Computed values

With r²SCAN+rVV10 with HSE06 band edges, we obtain for Ce on Mo's site in 3R-MoS2 [R3m] (remark: a lower state may be missing; not checked against measurements) a highest stable charge of 0.00 e. Calculations on a Sb substitutional on N in w-AlN (charge -1, spin 1/2, about Cs symmetry, nucleus: N with 4 Al at 1.86 to 1.93 Å, 1.93 Å from the atom with the most spin) with r²SCAN on HSE06 geometries (remark: in a test radical the isotropic part was over 25% off the all-electron value) yield an isotropic ¹⁴N hyperfine coupling a of 26.7 MHz and an axial ¹⁴N hyperfine coupling b (A∥ = a + 2b) of 1.43 MHz. With transition-state theory on RPBE//r²SCAN+rVV10, we obtain for the etch step (*C)3CH + CH3(g) → (*C)3C• + CH4(g) (CH3• taking H) on fully H-terminated diamond(111) (1 ML, one H per top-layer C) (simulation box with 0.88 nm² in-plane area) (remark: r2SCAN+rVV10 missed its lab check on barriers; semilocal DFT tends to lower or remove radicals' barriers) a log10 of the rate of crossing the barrier in s⁻¹ (from the gas at 1 Torr, per free site, 25 °C) of -3.8, a log10 of the rate of crossing the barrier in s⁻¹ (from the gas at 1 Torr, per free site, 250 °C) of -0.5 and a log10 of the rate of crossing the barrier in s⁻¹ (from the gas at 1 Torr, per free site, 600 °C) of 1.4. With one-shot HSE06 on r²SCAN+rVV10 orbitals and geometries, we obtain for a freestanding HfO₂ membrane with (101) faces and 8 cation layers, derived from the polar oIII polymorph (Pca2_1) (polarization along c, chlorine substituted for oxygen 2:1 on both surfaces, 1 O replaced per surface per 36 Å² cell) (remark: not checked against measurements; includes the effect of the field from its faces' net charge; the bare film is only metastable; it may have no barrier to the lower form; only metastable) an energy change from the bare film (per O replaced by 2 Cl, taking up HCl and giving off H2O, negative if favorable) of -2.646 eV. Calculations on B at the Σ = 9 (114)[11̄0] symmetric tilt grain boundary in fcc Ir (interstitial, 0.8 solute atoms/nm²) with PBEsol + Landauer transport (remark: the same calculation in r2SCAN missed its lab check on pure metals' clean boundaries; a lower structure may exist; may not be converged) yield a specific resistance added to the clean boundary's of -0.018 fΩ m², a specific resistance of 0.525 fΩ m², a mean electron reflection probability of 52.0 % and a Landauer conductance per area of 0.9898 ×10¹⁵ S/m². With RPBE ΔSCF on r²SCAN+rVV10 geometries, we obtain for a surface Cu atom (bonded to 9 Cu, and to Cl of the adsorbate; 0.2 Å above the adsorbate-free surface's top heavy atom; one of 3 alike) beside intact adsorbed InCl3 on adsorbate-free Cu (111) facet (coverage = 1.14/nm2) (remark: its lab check passed, but had no case like this; at best metastable, as a reacted form is lower) a core-level Cu 2p3/2 binding energy (from the Fermi level, calibrated to one measured line) of 932.45 eV and a core-level Cu 2p3/2 binding-energy shift (relative to the substrate's own line) of -0.36 eV. With HSE06 on r²SCAN geometries, we obtain for an O atom (bonded to 3 Ga and 1 Zn; 3.16 Å from the defect) at an O vacancy (charge 0; the missing O was bonded to 3 Ga; nearest metals Ga at 1.3 Å, Ga at 1.8 Å, Ga at 2.9 Å, Zn at 3.4 Å and Ga at 3.5 Å) in amorphous Ga-Zn oxide (Ga:Zn = 2:1) (remark: such values missed their lab check; a learned potential made the glass; includes a lasting rearrangement of the glass; the sign means little, as η is near 1) a quadrupole coupling C_Q of ¹⁷O of -2.70 MHz. With HSE06 on r²SCAN+rVV10 geometries, we obtain for ZrO₂:(Mg,Mo) in the polar Pca2₁ phase, on 3.12% and 3.12% of cation sites respectively (zero stress, single Zr₃₀MgMoO₆₄ SQS cell, homogeneous polarization switching with polar and spacer layers interchanged) (remark: not checked against measurements; the band's highest image may be no saddle; may be too low, as this method's own top may lie elsewhere; another path to the same state is lower) a switching barrier of 19.8 meV per formula unit. With DD-r²SCAN, we obtain for Al on Si's site next to B on C's site in 4H-SiC [P63mc] (in its lowest form at each charge) (remark: not checked against measurements) a relaxation volume (charge 0) of 8.3 Å³, a slope of the formation energy with tensile biaxial strain in the (001) plane (charge 0) of -170 meV/%, a slope of the formation energy with tensile strain under uniaxial stress along [100] (charge 0, minimum over orientations) of -144 meV/% and a slope of the formation energy with tensile strain under uniaxial stress along [100] (charge 0, maximum over orientations) of -30 meV/%. Calculations on Rh₂Si [Pnma] (Co₂Si-type phase, lattice parameters b < a < c, shear deformation in the (101)[010] system with relaxation of the other stresses) with DFT-PBEsol yield a true shear stress (at 1.4% shear strain) of 1.75 GPa, a true shear stress (at 3.5% shear strain) of 4.33 GPa, a true shear stress (at 7% shear strain) of 8.21 GPa, a true shear stress (at 10.5% shear strain) of 11.0 GPa, a true shear stress (at 12.2% shear strain) of 11.7 GPa and a true shear stress (at 14% shear strain) of 11.9 GPa. With harmonic transition-state theory on optB88-vdW//rev-vdW-DF2, we obtain for the elementary step SiHCl₃* → SiCl₃* + H* on the Si-precovered (15.8 per nm²) Si-terminated PtSi(011) surface, axes b < a < c (slab area 1.58 × 10⁻¹⁴ cm² per cell) (remark: the same calculation in rev-vdW-DF2 missed its lab check on clean surfaces' barriers; the saddle has no imaginary mode on a rigid slab; the search may have missed a lower arrangement of the layer; may be too fast, as any rise to the separated fragments isn't counted) a log10 of the forward rate constant in s⁻¹ (200 °C) of 4.5, a log10 of the forward rate constant in s⁻¹ (300 °C) of 5.7, a log10 of the forward rate constant in s⁻¹ (400 °C) of 6.6 and a log10 of the reaction probability per collision from the gas (300 °C) of -5.9. Calculations on a C atom (bonded to 3 H and Si; one of 3 alike) of intact adsorbed SiHMe3 on F/a-Al₂O₃ at 7.2 F atoms nm⁻² (coverage = 0.90/nm2) with HSE06 ΔSCF on r²SCAN+rVV10 geometries (remark: not checked against measurements; one small patch, and a learned potential made the glass; the surface is metastable, as it has a lower form) yield a core-level C 1s binding-energy shift (relative to C bonded to 3 H and Si in gaseous SiHMe3) of 0.42 eV. Calculations on the band of the rock of CH3 bonded to C (mixed with the skeletal bend at N bonded to two C and Hf; skeletal bend at Hf bonded to two Ge and three N; the 3rd highest in wavenumber of 3 such; one mode per cell) at the reacting site after the step Hf(NEtMe)4 → Hf(NEtMe)3* + NEtMe* on bare p(2x2) Ge(100) slab with buckled Ge–Ge dimers (computational cell 1.3 nm² in area) with DFT-PBEsol (remark: not checked against measurements; another conformer than in r2SCAN+rVV10; the product may have lower forms; rough, from few k-points) yield an infrared intensity (per cell, summed over both in-plane directions) of 89 km/mol. Calculations on an O dangling bond (backed by two Hf) near the interface of amorphous HfO2 on monolayer WS2 (1.2 Å into the amorphous HfO2 from interface 1, total charge 0, reaction: O-H + H′2 → O-H′ + HH′) with r²SCAN+rVV10 (remark: one path at one site in one model; only H's modes are counted; not checked against measurements) yield a zero-point correction to the forward barrier (with hydrogen) of -0.046 eV, a zero-point correction to the forward barrier (with deuterium) of -0.032 eV, a zero-point correction to the reverse barrier (with hydrogen) of -0.046 eV, a zero-point correction to the reverse barrier (with deuterium) of -0.032 eV, a zero-point correction to the reaction energy (with hydrogen) of 0.000 eV and a zero-point correction to the reaction energy (with deuterium) of 0.000 eV. Calculations on H₂O on MeCp-covered Rh(111) (MeCp coverage 1.9 nm⁻²) (slab area 1.57 × 10⁻¹⁴ cm² per cell) with rev-vdW-DF2 yield a net Bader charge on the adsorbate of -0.07 e, a work function change on adsorption of 0.18 eV and a highest harmonic wavenumber of the adsorbate of 3695 cm-1. Calculations on the band of the Ge-O stretch of O bonded to Ge and Hf (mixed with the Hf-O stretch of O bonded to Ge and Hf; one mode per cell) at the reacting site after the step Ge-O-H* + HfCl4 → Ge-O-HfCl3* + HCl (earlier: GeCl4 binds at O-H and loses Cl as HCl, then H2O replaces the grafted group's Cl with OH, releasing HCl (three times)) on Q³ α-cristobalite SiO₂(101) surface (4.9 SiOH nm⁻²) (computational cell 1.6 nm² in area) with DFT-PBEsol (remark: the product may have lower forms) yield a mean length of the stretching bonds of 1.749 Å.